Formula  Symmetry  System  Theory  Remark  Result
Nb2O6PbSr  P4/mmm  +1% [001] uniaxial strain  PET-MAD-S 1.6 (machine-learned potential)  -  strain energy per atom 1.233 meV atom⁻¹; uniaxial stress (tension positive) 2.893 GPa
CdS4SeZn4  R3m  -2.4% [11-20] uniaxial strain  MACE-MPA-0 (machine-learned potential)  -  strain energy per atom 2.920 meV atom⁻¹; uniaxial stress (tension positive) -1.786 GPa
IrIn  Pm-3m  +2% biaxial strain in the (001) plane  PET-OMat-S (machine-learned potential)  -  strain energy per atom 2.590 meV atom⁻¹; half-trace of the in-plane stress tensor (compression negative) 2.384 GPa
Co3Pt2Ni3  P-4m2  -2% biaxial strain in the (001) plane  GGA-PBEsol  doubtful  strain energy per atom 9.265 meV atom⁻¹
In5PAs2Sb2  R3m  -1.5% biaxial strain in the (0001) plane  GGA-PBE  -  strain energy per atom 4.248 meV atom⁻¹; half-trace of the in-plane stress tensor (compression negative) -1.466 GPa
N6Ti5Zr  C2/m  +0.5% [100] uniaxial strain  GFN1-xTB (tight binding)  -  strain energy per atom 0.289 meV atom⁻¹; uniaxial stress (tension positive) 1.411 GPa
HT-CoLiO2  -  +0.5% [0001] uniaxial strain  vdW-DF-cx  -  strain energy per atom 0.130 meV atom⁻¹; uniaxial stress (tension positive) 1.027 GPa
HgSe2Zn  R3m  +2.4% biaxial strain in (11-20), no Poisson relaxation  Stillinger-Weber (force field)  -  strain energy per atom 11.69 meV atom⁻¹; half-trace of the in-plane stress tensor (compression negative) 3.001 GPa
MoO6W  P4/nmm  (110) biaxial strain, ε = +1%  GGA-PBEsol  -  strain energy per atom 2.813 meV atom⁻¹; half-trace of the in-plane stress tensor (compression negative) 3.485 GPa
KSe2Ti  R3m  (0001) biaxial strain, ε = -3%  PET-OMat-S (machine-learned potential)  -  strain energy per atom 12.15 meV atom⁻¹; half-trace of the in-plane stress tensor (compression negative) -2.737 GPa
HfSi4Ti  Amm2  (010) biaxial strain, ε = -2.4%  MACE-MPA-0 (machine-learned potential)  -  strain energy per atom 17.00 meV atom⁻¹; half-trace of the in-plane stress tensor (compression negative) -7.625 GPa
Li2SbNbO6  R-3  -1% uniaxial strain along [11-20]  r²SCAN  doubtful: it includes the strain energy of another functional's geometry  strain energy per atom 0.680 meV atom⁻¹
antifluorite Li2Te  -  -1.5% [001] uniaxial strain  GGA-PBEsol  -  strain energy per atom 0.613 meV atom⁻¹; uniaxial stress (tension positive) -0.579 GPa
Al3As4In2Sb  R3m  +0.8% [11-20] uniaxial strain  MACE-MPA-0 (machine-learned potential)  -  strain energy per atom 0.348 meV atom⁻¹; uniaxial stress (tension positive) 0.518 GPa
defect chalcopyrite Al2CdS4  I-4  (110) biaxial strain, ε = -1%  GGA-PBEsol  -  strain energy per atom 1.290 meV atom⁻¹; half-trace of the in-plane stress tensor (compression negative) -0.845 GPa
IKMgNiO6  P312  +3.6% biaxial strain in (0001), no Poisson relaxation  CHGNet 0.3.0+D3(BJ) (machine-learned potential)  -  strain energy per atom 22.06 meV atom⁻¹; half-trace of the in-plane stress tensor (compression negative) 6.161 GPa
GaZn3  Immm  +2% biaxial strain in (001), no Poisson relaxation  MACE-MPA-0 (machine-learned potential)  -  strain energy per atom 5.042 meV atom⁻¹; half-trace of the in-plane stress tensor (compression negative) 2.310 GPa
sinoite (N2OSi2)  -  (010) biaxial strain, ε = +3%  GGA-PBE  doubtful  strain energy per atom 23.09 meV atom⁻¹
Li2O7W2  P-1  (001) biaxial strain, ε = +2%  PET-OMat-S (machine-learned potential)  -  strain energy per atom 3.874 meV atom⁻¹; half-trace of the in-plane stress tensor (compression negative) 2.318 GPa
CdO3Zn2  P6_3mc  +2.4% [0001] uniaxial strain  r²SCAN  -  strain energy per atom 3.379 meV atom⁻¹; uniaxial stress (tension positive) 3.552 GPa
Al4P3Sb  R3m  +2% [0001] uniaxial strain  GGA-PBE  -  strain energy per atom 3.653 meV atom⁻¹; uniaxial stress (tension positive) 2.582 GPa
CGe3  P2/m  (001) biaxial strain, ε = +2.4%  SevenNet-l3i5 (machine-learned potential)  -  strain energy per atom 1.422 meV atom⁻¹; half-trace of the in-plane stress tensor (compression negative) 0.608 GPa
Cd7SSe2Te4  Cm  +0.8% biaxial strain in the (001) plane  Stillinger-Weber (force field)  -  strain energy per atom 0.909 meV atom⁻¹; half-trace of the in-plane stress tensor (compression negative) 0.598 GPa
Cl6GeK2Sn  Pm  (100) biaxial strain, ε = +0.75%  GGA-PBEsol  -  strain energy per atom 0.038 meV atom⁻¹; half-trace of the in-plane stress tensor (compression negative) 0.120 GPa
PbSn2SSe2  P-3m1  -1.2% biaxial strain in the (11-20) plane  GGA-PBEsol  -  strain energy per atom 2.748 meV atom⁻¹; half-trace of the in-plane stress tensor (compression negative) -1.328 GPa
Mo3S8Ti  P-6m2  (0001) biaxial strain, ε = -3%  r²SCAN+D3(BJ)  -  strain energy per atom 30.00 meV atom⁻¹; half-trace of the in-plane stress tensor (compression negative) -9.066 GPa
CrPt2CoO4  P-1  +2.4% biaxial strain in the (010) plane  GGA-PBEsol  doubtful  strain energy per atom 15.58 meV atom⁻¹
Al3Ga2  C2/m  -3.6% biaxial strain in (001), no Poisson relaxation  PET-MAD-S 1.6 (machine-learned potential)  -  strain energy per atom 22.60 meV atom⁻¹; half-trace of the in-plane stress tensor (compression negative) -6.806 GPa
CsNbO6W  Imma  +4.5% biaxial strain in (100), no Poisson relaxation  GGA-PBEsol  -  strain energy per atom 52.31 meV atom⁻¹; half-trace of the in-plane stress tensor (compression negative) 11.44 GPa
SnSiO4  Cmmm  +2.4% biaxial strain in the (001) plane, other dimensions held  LDA  -  strain energy per atom 17.71 meV atom⁻¹; half-trace of the in-plane stress tensor (compression negative) 11.21 GPa
O8Ti3Zr  C222  (100) biaxial strain, ε = +2.4%  PET-OMat-S (machine-learned potential)  -  strain energy per atom 8.480 meV atom⁻¹; half-trace of the in-plane stress tensor (compression negative) 4.508 GPa
cubic LaAlO3  Pm-3m  +1% biaxial strain in the (001) plane  GGA-PBE  -  strain energy per atom 2.291 meV atom⁻¹; half-trace of the in-plane stress tensor (compression negative) 3.446 GPa